| formula | symmetry | case | method | wavenumber below which vibrational modes carry 50% of the heat current [cm^-1] | wavenumber below which vibrational modes carry 90% of the heat current [cm^-1] |
|---|---|---|---|---|---|
| hafnium oxysulfide (HfOS) | P2₁3 | temperature: 600 K | r²SCAN | 61 | 156 |
| Ca₂MnSbO₆ | P2₁/m | temperature: 600 K | r2SCAN+U | 74 | 352 |
| Ba2HfO4 | I4/mmm | at 300 K | r²SCAN | 57 | 300 |
| TlScS2 | P63/mmc | at 300 K | r²SCAN | 121 | 272 |